{"compound": "C on Ga's site with added H near the interface of Al2O3 on cation-terminated In0.5Ga0.5As(001)", "system": "2.9 Å into the In0.5Ga0.5As from interface 1, the upper cation-terminated (001) face of In0.5Ga0.5As against Al2O3", "method": "HISS", "remark": "one site in one model; a metastable level in HSE06; includes a wider rearrangement of the stack; the same calculation in HSE06 missed its lab check", "-1/-2 CTL relative to the In₀.₅Ga₀.₅As VBM [eV]": 0.82}